Computed values

Formula, Case, Theory, Remark, "H(298 K) − ΣH(free reactants, 298 K) [kJ mol⁻¹]"
the reactant complex of the gas-phase protolysis HfCl4 + PH3 → Hf(PH2)Cl3 + HCl, singlet, r2SCAN-D4//ωB97X-D3(BJ), not checked against measurements, -39.5
pre-reaction complex of the gas-phase oxidative addition Ir(acac)(CO) + H2S → IrH(acac)(SH)(CO), singlet; acac: acetylacetonate, ωB97M-V//ωB97X-D3(BJ), not checked against measurements, -175.9
"reactant-side complex (gas-phase protolysis, Mo(NH2)Cl4 + NH3 → Mo(NH2)2Cl3 + HCl)", doublet spin state, PW6B95-D3(BJ)//ωB97X-D3(BJ), not checked against measurements, -89.4
"reactant-side complex (gas-phase protolysis, ScBr2I + HI → ScBrI2 + HBr)", multiplicity: singlet, PW6B95-D3(BJ)//ωB97X-D3(BJ), not checked against measurements, -59.5
the reactant complex of the gas-phase ligand exchange SiHCl(CH3)2 + Al(CH3)3 → SiH(CH3)3 + Al(CH3)2Cl, singlet, r2SCAN-D4//ωB97X-D3(BJ), not checked against measurements, -33.1
intermediate formed when RhCl(CO)2 undergoes gas-phase ligand exchange with Ga(CH3)3 to yield Rh(CH3)(CO)2 and Ga(CH3)2Cl, "S = 0, new bonds formed and old bonds not yet broken", ωB97M-V//ωB97X-D3(BJ), not checked against measurements, -135.8
"reactant-side complex (gas-phase protolysis, Al(CH3)2Cl + PH3 → Al(CH3)(PH2)Cl + CH4)", multiplicity: singlet, PBE0-D3(BJ)//ωB97X-D3(BJ), not checked against measurements, -55.9
product complex of the gas-phase ligand exchange Rh(hfac)(CO)2 + Zn(C2H5)2 → Rh(C2H5)(CO)2 + Zn(C2H5)(hfac), singlet; hfac: hexafluoroacetylacetonate, PBE0-D3(BJ)//ωB97X-D3(BJ), not checked against measurements, -80.5
pre-reaction complex of the gas-phase ligand exchange Pt(CH3)2F4 + Al(CH3)3 → Pt(CH3)3F3 + Al(CH3)2F, multiplicity: singlet, ωB97M-V//ωB97X-D3(BJ), not checked against measurements, -80.0
the reactant complex of the gas-phase protolysis Ta(N(CH3)2)5 + CH3CH(CH3)OH → Ta(CH3CH(CH3)O)(N(CH3)2)4 + HN(CH3)2, singlet, PBE0-D3(BJ)//ωB97X-D3(BJ), not checked against measurements, -26.3
"reactant-side complex (gas-phase protolysis, NbBr5 + H2O2 → Nb(OOH)Br4 + HBr)", multiplicity: singlet, r2SCAN-D4//ωB97X-D3(BJ), not checked against measurements, -60.5
pre-reaction complex of the gas-phase ligand exchange MoO2I2 + Al(C2H5)3 → MoO2(C2H5)I + Al(C2H5)2I, multiplicity: singlet, PW6B95-D3(BJ)//ωB97X-D3(BJ), not checked against measurements, -65.2
an intermediate of the gas-phase oxidative addition Ir(Me-amd)(CO) + CH4 → IrH(Me-amd)(CH3)(CO), "singlet, with both the old and the new bonds; Me-amd: N,N'-dimethylacetamidinate", PW6B95-D3(BJ)//ωB97X-D3(BJ), not checked against measurements, -64.8
"reactant-side complex (gas-phase protolysis, MoO(NH2)Cl3 + NH3 → MoO(NH2)2Cl2 + HCl)", multiplicity: singlet, PBE0-D3(BJ)//ωB97X-D3(BJ), not checked against measurements, -85.0
product complex of the gas-phase ligand exchange Ni(tmeda)Cl2 + Al(CH3)3 → Ni(tmeda)(CH3)Cl + Al(CH3)2Cl, triplet; tmeda: tetramethylethylenediamine, PW6B95-D3(BJ)//ωB97X-D3(BJ) (ωB97X-V for some structures), not checked against measurements, -104.3
the reactant complex of the gas-phase protolysis ReF6 + (CH3)3CNH2 → Re((CH3)3CNH)F5 + HF, doublet, PBE0-D3(BJ)//ωB97X-D3(BJ), not checked against measurements; strong spin-orbit coupling is left out, -69.4
the reactant complex of the gas-phase ligand exchange InF3 + BCl3 → InClF2 + BCl2F, singlet, ωB97M-V//ωB97X-D3(BJ), not checked against measurements, -39.8
the reactant complex of the gas-phase insertion SnCl2 + SiF2 → Sn(SiClF2)Cl, singlet, r2SCAN-D4//ωB97X-D3(BJ), not checked against measurements, -52.1
reactant complex of the gas-phase abstraction Rh(C2H4)2(acac) + Br → Rh(CH3C(O)CHC(CH2)O)(C2H4)2 + HBr, doublet; acac: acetylacetonate, ωB97M-V//ωB97X-D3(BJ), not checked against measurements, -130.3
pre-reaction complex of the gas-phase ligand exchange TiHF3 + BH3 → TiH2F2 + BH2F, multiplicity: singlet, r2SCAN-D4//ωB97X-D3(BJ), not checked against measurements, -194.2
reactant complex of the gas-phase reaction MoO2(acac)2 + SiH(NH2)3 → MoH(O)2(acac) + Si(NH2)3(OC(CH3)(CHC(O)(CH3))), singlet; second reactant: a molecular model of a hydride on nitride; surface modeled: silicon nitride; acac: acetylacetonate, r2SCAN-D4//ωB97X-D3(BJ), not checked against measurements, -30.4
intermediate of the gas-phase ligand exchange Pt(MeCp)(CH3)3 + Al(C2H5)3 → Pt(C2H5)(MeCp)(CH3)2 + Al(C2H5)2(CH3), "S = 0, new bonds formed and old bonds not yet broken", ωB97M-V//ωB97X-D3(BJ), not checked against measurements, 40.2
pre-reaction complex of the gas-phase ligand exchange InHF2 + BH3 → InH2F + BH2F, multiplicity: singlet, ωB97M-V//ωB97X-D3(BJ), not checked against measurements, -82.2
reactant complex for gas-phase oxidative addition of HCl to Mo(C6H6)(CO)2 to give MoH(C6H6)Cl(CO)2, multiplicity: singlet, ωB97M-V//ωB97X-D3(BJ), not checked against measurements, -55.9
the reactant complex of the gas-phase ligand exchange WBr5 + TiCl4 → WBr4Cl + TiBrCl3, doublet, r2SCAN-D4//ωB97X-D3(BJ), not checked against measurements; strong spin-orbit coupling is left out, -10.4